Calculated properties

otherwise clean Si0.5Ge0.5(001)-(2×1) coherently strained to Si (−2.0% strain), reaction PHC(CH3)3* → PC(CH3)3* + H* (decomposition of an adsorbed fragment; the group's H moves to a surface Ge atom that is three or more bonds from its site, and its P atom bonds to a surface Si atom that is two bonds from its site) at the two atoms of one dimer (Si-PHC(CH3)3 and Si-H), 2.36 nm² supercell
functional: transition-state theory on HSE06-D3(BJ)//r2SCAN+rVV10
remark: r2SCAN+rVV10 missed its lab check on barriers; may be too high, as neighbouring dimers tilt alike at a saddle; one random arrangement of the alloy
lg(k/s⁻¹) at 400 °C: 4.3
lg(k/s⁻¹) at 600 °C: 6.2
lg(k/s⁻¹) at 800 °C: 7.5
lg(k/s⁻¹) at 1000 °C: 8.3

Si dangling bond bonded to two Si atoms and one Ge atom near the SiO2/strained Si0.75Ge0.25(110) interface, Si0.75Ge0.25 at the in-plane lattice constant of Si, 0.8 Å into the Si0.75Ge0.25 from interface 2, total charge 0, reaction: Si• + H2O → Si-OH + H
functional: RPBE
remark: one path at one site in one model; the bonds that change differ from those named; the released atom ends up bonded, not free; not checked against measurements
back-reaction barrier, Eb,rev: 0.33 eV

hafnium zirconate (HfZrO4) (Pc, monoclinic), N_{O}–Si_{Hf} center, polar orthorhombic phase, Hf and Zr in alternate (001) planes, charge +2, spin 1/2, on the O site with 2 Hf and 2 Zr at a mean 2.19 Å, about C1 symmetry, nucleus: Zr with 6 O at 2.00 to 2.17 Å and 1 N at 2.39 Å, 2.39 Å from the atom with the most spin
functional: DD-PBE0 on HSE06 geometries
remark: the isotropic part is numerically unsure by about 3 MHz; the isotropic part lacks core polarization
isotropic hyperfine parameter a for zirconium-91: 4.59 MHz

one Ag adatom at the A step of Zn(0001), the step with a square microfacet
functional: r2SCAN+rVV10
remark: this method missed its lab check on metal adatoms
adsorption energy at the step foot, relative to the free atom (negative = bound): -2.863 eV

isolated Cu_ad on Pt(111) with a 1/4 ML O adlayer
functional: r2SCAN+rVV10
remark: the program warned about an electronic state; the added element's arrangement is assumed
d_min(adatom–Pt) at the saddle point of the lowest-energy hopping path: 2.42 Å
adatom height at the transition state of the easiest hop, relative to the clean surface's outermost atom: 0.77 Å
Bader charge at the transition state of the lowest-barrier hop: 0.45 e
magnitude of the adatom's Hirshfeld magnetic moment (spin only) at the easiest hop's transition state: 0.00 μ_B

a parallel bilayer of GaS in AbbA BccB stacking, under a vertical pressure of 1 GPa, sites lettered from the bottom, anions in capitals
functional: DFT-LDA
remark: not checked against measurements
calculated energy gap: 1.9 eV

tantalum(IV) carbide (TaC) (Fm-3m, cubic), isolated [110] nanowire with a diameter of 1.27 nm, made, 36-atom Ta18C18 repeat unit
functional: PBEsol + non-self-consistent spin-orbit coupling on rescaled r2SCAN geometries
remark: functionals differ widely on its moments; its moments gain little, and may vanish with more k-points
Fermi-level DOS per atom: 0.375 states/(eV atom)

gallium monoarsenide (GaAs), Pt_{i} defect, total magnetic moment 1 μB for q = +1 and 0 μB for q = 0
functional: HSE06 hybrid DFT
remark: from an extrapolated curve; such barriers missed their lab check, and real ones can be far lower
activation barrier for capture of an electron at charge +1, Marcus model: 0.89 eV
height of the crossing point above the initial-state minimum in the configuration coordinate diagram, hole capture at q = 0: 0.00 eV
Marcus barrier for valence-band hole capture by the 0 charge state: 0.00 eV

monoclinic ZrO2 (P21/c), Ti on Zr's site next to a vacancy of O, charge -1, spin 1/2, on the O site with 3 Zr at a mean 2.09 Å, about C1 symmetry, nucleus: Zr with 6 O at 2.04 to 2.29 Å, 3.36 Å from the atom with the most spin
functional: PBEsol on HSE06 geometries
remark: not checked against measurements; the sign means little, as η is near 1
quadrupolar coupling constant of ⁹¹Zr: 31.1 MHz

GaN:Lu (33.3 cat%), layered hexagonal structure with the layers fixed flat, pinned to the wurtzite polymorph's (0001) surface mesh, biaxial in-plane strain of -1%, cation disorder from a single Ga32Lu16N48 SQS
functional: r2SCAN+rVV10
Bader charge of Ga (average): 1.64 e
Bader charge of Lu (average): 1.94 e
Bader charge of N (average): -1.74 e

an adatom of N on free-standing monolayer 1T-SnSe2
functional: r2SCAN+rVV10
remark: depends on the cell's size; the same atoms are lower as another defect; such values missed their lab check
(0/1−) thermodynamic transition level above the valence band edge: 1.06 eV
(0/1−) thermodynamic transition level below the conduction band edge: 0.04 eV
ε(0/-1) vs. vacuum: -5.28 eV

the reaction SiH3N(CH3)2* → SiH2N(CH3)2* + H* on Si-terminated tetragonal WSi2(112) precovered with 4.8 CH3 per nm², 1.24 nm² cell
functional: harmonic transition-state theory on r2SCAN+rVV10//rev-vdW-DF2
remark: the same calculation in rev-vdW-DF2 missed its lab check on clean surfaces' barriers; the surface itself rearranges; may be too fast, as any rise to the separated fragments isn't counted
log10 of the rate constant of the forward reaction in s⁻¹ at 200 °C: -3.0
log10 of the rate constant of the forward reaction in s⁻¹ at 300 °C: -0.6
log10 of the rate constant of the forward reaction in s⁻¹ at 400 °C: 1.1
common logarithm of the reaction probability per surface collision from the gas phase at 300 °C, layer blocking not included: -14.5

amorphous Ti47N33O20 with one Ti atom replaced by Bi, site average
functional: PBEsol on r2SCAN geometries
remark: not checked against measurements; a learned potential made the glass; only 1 site gave a value; sites were chosen for an easy hop of the host's atom
ΔQ relative to Ti self-diffusion (ΔEm − Eb, vacancy mechanism, Eb > 0 for attraction): -0.51 eV

bare r-TiO2(110) (rutile phase), N atom (in C2H6N; bonded to 2 C, and to Ti of the surface) of reacted Hf(NMe2)4 (split into C6H18HfN3 (on O and Ti) and C2H6N (on Ti)), areal coverage of 0.87 per square nanometer
functional: r2SCAN ΔSCF on r2SCAN+rVV10 geometries
remark: its lab check passed, but had no case like this; other products may be lower
BE(N 1s) relative to E_vac of the surface prior to adsorption (single-line experimental calibration): 403.69 eV

gas-phase dissociative ionization e⁻ + W(CO)4(NMe3) → W(CO)4⁺ + NMe3 + 2 e⁻
functional: B2GP-PLYP-D3(BJ)//ωB97X-D3(BJ)
remark: not checked against measurements
0 K thermochemical limit for the reaction: 10.26 eV

clean Mo(110), band of the C-H stretch of CH bonded to two C and two Mo (the higher in wavenumber of 2 such; one mode per cell) at the reacting site after the step aniline → NHPh* + H* (aniline dissociates at a bond to H), 1.1 nm² surface cell
functional: DFT (PBEsol)
remark: not checked against measurements; the product may have lower forms
infrared intensity per cell for polarization perpendicular to the surface: 0.4 km/mol

NiSi2(110)/Pca2_1-HfO2(001)/NiSi2(110) heterostructure under short-circuit boundary conditions, 8 cation planes thick, fluorite-type NiSi2 strained to fit the film, abrupt single-domain model, polarization counted from cubic fluorite, polarized from bottom to top, with one O moved from the film's outermost layer into the electrode at the bottom interface, one per 79 Å², neutral cell, planes counted from the interface that the polarization points away from
functional: r2SCAN+rVV10
remark: not checked against measurements
mean Bader charge per cation in cation plane 1: 2.50 e
mean Bader charge per cation in cation plane 2: 2.65 e
mean Bader charge per cation in cation plane 3: 2.65 e
mean Bader charge per cation in cation plane 4: 2.65 e
mean Bader charge per cation in cation plane 5: 2.65 e
mean Bader charge per cation in cation plane 6: 2.66 e

4H-carborundum, Mg_{Si}–Si_{C} center, 4H polytype, charge +1, spin 1/2, on the hexagonal site of Si and the quasi-cubic site of C, about Cs symmetry, nucleus: C with 3 Si at 1.87 to 1.99 Å and 1 Mg at 2.14 Å, 2.33 Å from the atom with the most spin, mean of 2 alike
functional: r2SCAN on HSE06 geometries
remark: this charge is never the stable one; in a test radical the isotropic part was over 25% off the all-electron value
isotropic HFCC for ¹³C: 42.5 MHz
anisotropic ¹³C HFC A_aniso (A∥ = A_iso + 2A_aniso): 7.12 MHz

amorphous GaZnO_x (Ga/Zn = 1/5), O atom (bonded to 1 Ga and 3 Zn; 2.82 Å from the defect) at an O vacancy with one H 2.6 Å away (charge -1; as H on metal; the missing O was bonded to 1 Ga and 2 Zn; the metals nearest to the vacant site are Zn at 1.4 Å, Zn at 1.5 Å, Zn at 1.8 Å, Ga at 2.5 Å and Zn at 2.9 Å)
functional: r2SCAN meta-GGA
remark: such values missed their lab check; a learned potential made the glass; it may ionize in a larger cell; metals trap two of the electrons, and in HSE06 such forms are almost never as stable as charge +1
¹⁷O NMR quadrupolar coupling parameter C_Q: -2.32 MHz
asymmetry parameter η of the electric field gradient tensor: 0.53

aluminium nitride (AlN), Ir_{Al} defect, charge -1, spin 3/2, about C3v symmetry, nucleus: N with 3 Al at 1.84 to 1.85 Å and 1 Ir at 2.14 Å, 2.14 Å from the atom with the most spin, mean of 3 alike
functional: HSE06 hybrid DFT
¹⁴N principal hyperfine coupling constant (smallest in magnitude): 4.48 MHz
intermediate-magnitude principal value of the ¹⁴N hyperfine tensor: 4.51 MHz
largest-magnitude principal component of the nitrogen-14 hyperfine interaction: 8.32 MHz
core contribution to A_iso(¹⁴N): -2.35 MHz

zinc diffusion along the (10-13)[1-210] symmetric tilt grain boundary in hexagonal close-packed ruthenium
functional: RPBE
remark: the same calculation in r2SCAN missed its lab check
E_seg relative to the most stable bulk Ru site (negative = bound): -0.60 eV

SiO2 film on the GaN(1-100) substrate, Ga atom (bonded to 1 O at 1.87 Å and 3 N at 1.92 to 2.07 Å; 2.8 Å from the defect's centre; 1.6 Å into the GaN from the interface) at an N vacancy with added 2 H (charge 0; spin moment 1 μB; 0.3 Å into the amorphous SiO2 from the interface) in a stack
functional: r2SCAN ΔSCF on HSE06 geometries
remark: atoms' shifts narrowly missed their lab check; one small model of the interface; the mean of any spin-split line; atoms move off their sites; a lower structure may be missing
XPS binding-energy shift of Ga 2p from the same atom's defect-free value: -0.18 eV

gallium mononitride (GaN), B_{Ga}–Be_{i} center, charge +2, atom: B with 3 N at 1.45 to 1.55 Å and 1 Be at 1.89 Å, part of the defect
functional: PBEsol ΔSCF on r2SCAN geometries
remark: such values missed their lab check, which had only other elements
B 1s core-level binding energy shift relative to substitutional B on the Ga site in charge state 0: 0.82 eV

amorphous InZnO_x (In/Zn = 5/1), In atom (neighbours O at 2.07, 2.13, 2.18 and 2.19 Å; H at 1.86 Å; nearest metal In at 3.18 Å; 1.86 Å from the defect) at an O vacancy holding two H (charge +2; as one H on metal and a hydroxyl; the missing O was bonded to 3 In; nearest metals In at 2.0 Å, In at 2.1 Å, In at 2.3 Å, Zn at 3.4 Å and In at 3.6 Å)
functional: HSE06 on r2SCAN geometries
remark: such values missed their lab check, which had only other elements; a learned potential made the glass
¹¹⁵In quadrupolar coupling constant C_Q: 140 MHz
asymmetry parameter η of the electric field gradient tensor: 0.49